DFT results

crystal, system, method, In 5p character of the added electron's orbital in the geometry-optimised anion [%], In 5s character of the added electron's orbital in the geometry-optimised anion [%], C 2p character of the added electron's orbital in the geometry-optimised anion [%], contribution from outside the free atoms' occupied shells to the extra electron's orbital in the optimised anion [%], r.m.s. radius of the attached electron's orbital in the geometry-optimised anion [angstrom]
gaseous InMe2(SiCl3), name: dimethyl(trichlorosilyl)indium, ωB97M-V//ωB97X-D3(BJ), 50, 19, 8, 8, 2.2